| formula | space group | case | method | result |
|---|---|---|---|---|
| (100)-oriented CdHgOSe surface | Pca2₁ | film thickness 16.7 Å | r2SCAN meta-GGA | γ_surf 0.39 J m-2 |
| 1T-tantalum disulphide | - | Pb substitutional on Ta, doped with 25% lead | rVV10 | D(E) averaged from about 0.4 eV below to about 0.4 eV above EF 0.310 states/eV per atom |